Computed values

Formula, System, Functional, Remark, Thermodynamic transition level ε(-1/-2) relative to the 4H-SiC valence band maximum [eV], -1/-2 defect level measured down from the conduction-band bottom of 4H-SiC [eV], (-1/-2) charge transition level above the a-SiO2 VBM [eV], "Thermodynamic transition level (-1/-2), energy below the conduction band minimum of amorphous SiO2 [eV]"
C on Si's site near the interface of nitrided SiO2 on the polar faces of 4H-SiC, "3.9 Å into the 4H-SiC from interface 2, the C face, (000-1), of 4H-SiC against nitrided SiO2, at a site bonded to 4 C", HSE06, one site in one model; a metastable level; this method missed its lab check, 3.02, 0.12, 5.33, 2.14